According to r2SCAN, the HgMg2Sb4Zn(111) surface [Pc] has a specific surface energy of 0.39 J/m². According to r2SCAN+rVV10, the Be24Mg6S5Se25(101) surface [P-4m2] has a specific surface energy of 0.75 J/m². At the r2SCAN level, the MgO3Pt(10-3) surface [P2_1/c] shows a specific surface energy of 1.83 J/m². At the r2SCAN+rVV10 level, the Be7HgTe10Zn2(051) surface [C2] shows a specific surface energy of 0.48 J/m². At the r2SCAN level, the (110) surface of ZnBeS2 [Pna21] shows a specific surface energy of 0.55 J/m². According to r2SCAN, the BBeTa(110) surface [I4_1md] has a specific surface energy of 3.78 J/m². According to r2SCAN, the (10-13) surface plane of lutetium borate (LuBO3) [P-62c] has a specific surface energy of 1.35 J/m². According to r2SCAN, the MoSi3Tc4(211) surface [I4/mcm] has a specific surface energy of 2.34 J/m². At the r2SCAN level, the As8Be2Ga3InSn2(111) surface [P-4] (remark: may be polar) shows a specific surface energy of 0.88 J/m². At the r2SCAN level, the (10-12) surface of ScWC2 [P63/mmc] shows a specific surface energy of 2.11 J/m². According to r2SCAN, the (010) surface of TlAuS [Pmma] (remark: may be polar) has a specific surface energy of 0.52 J/m². According to PBEsol, the DyRhZn2(311) surface [Fm-3m] has a specific surface energy of 0.93 J/m². At the r2SCAN+D4 level, the Al2C(01-12) surface [R-3m] shows a specific surface energy of 1.19 J/m². At the r2SCAN level, the AlNb6Pt(111) surface [Pm-3] shows a specific surface energy of 2.26 J/m². At the r2SCAN+rVV10 level, the (01-18) surface of BiAsTe2S [R3m] shows a specific surface energy of 0.34 J/m². According to r2SCAN, the (110) surface of Ag6Ge4Si6P12S [I-43m] has a specific surface energy of 0.86 J/m². According to r2SCAN, the (10-10) surface of AlSi2ON3 [P63/m] has a specific surface energy of 2.62 J/m². According to r2SCAN, the (01-18) surface of Mg2GeTa2O9 [R3c] has a specific surface energy of 1.38 J/m². At the r2SCAN level, the Al2HfSc3Tc2(210) surface [Pn-3m] shows a specific surface energy of 2.02 J/m². According to r2SCAN, the CoFeNi2(203) surface [P4/mmm] has a specific surface energy of 2.31 J/m². At the r2SCAN+rVV10 level, the (021) surface of Ti2Ta2Ga5Sb3 [P2] shows a specific surface energy of 1.46 J/m². At the r2SCAN level, the (011) surface of NaMgBi [Pbca] shows a specific surface energy of 0.45 J/m². According to r2SCAN, the Ca2S5Sc4Si(101) surface [P2/m] has a specific surface energy of 0.67 J/m². At the r2SCAN level, the BPt8Si3(012) surface [Cm] shows a specific surface energy of 1.59 J/m². At the r2SCAN level, the (010) surface of Bi2MnTiO6 [P21] (remark: may be polar) shows a specific surface energy of 0.68 J/m². At the r2SCAN+rVV10 level, the BeGeN2(101) surface [P-4m2] (remark: may be polar) shows a specific surface energy of 3.41 J/m². According to r2SCAN, the AlGaLa2O6(11-20) surface [R-3] has a specific surface energy of 1.32 J/m². According to r2SCAN, the B2Mn5Si(102) surface [I4/mcm] has a specific surface energy of 2.27 J/m². At the r2SCAN level, the (210) surface of Cs2HgCdBr6 [Fm-3m] shows a specific surface energy of 0.09 J/m². At the r2SCAN level, the Ta3Tc(101) surface [P4/mmm] shows a specific surface energy of 3.14 J/m². At the r2SCAN+rVV10 level, the AsCd2InS2(110) surface [Cmc2_1] shows a specific surface energy of 0.53 J/m². At the r2SCAN level, the (10-12) surface of Mg3SiB4 [P-6m2] shows a specific surface energy of 1.51 J/m².